Simulation summary

crystal  space group  case  functional  remark  isotropic hyperfine constant a_iso of ¹³⁹La [MHz]  anisotropic ¹³⁹La hyperfine coupling constant b (A∥ = a + 2b) [MHz]
hexagonal La2O3  P-3m1  Ge on La's site, charge -2, spin 1/2, about C1 symmetry, nucleus: La with 7 O at 2.33 to 3.15 Å, 3.71 Å from the atom with the most spin  r²SCAN on HSE06 geometries  this charge is never the stable one; the isotropic part lacks core polarization  15.5  4.18